Computed values

TiZr3O8 (space group I-42m, no. 121), ε_biax = +1.5% in the (001) plane / PBEsol (remark: doubtful) / electron effective mass: 1.43 m_e
CdZnMg2O4 (space group P-4m2, no. 115), +2% axial strain in the [110] direction / RPBE / electron effective mass: 0.25 m_e
VTaO5 (space group Pm, no. 6), pressure: 5 GPa / r2SCAN (remark: doubtful) / electron effective mass: 0.89 m_e
21R-carborundum, (0001) plane strained biaxially by +3.6%, remaining dimensions unchanged / GFN1-xTB (tight binding) / electron effective mass: 0.59 m_e; vs lab value: unstrained SiC (α, P63mc): electron mass 0.6 m_e (averaged effective mass)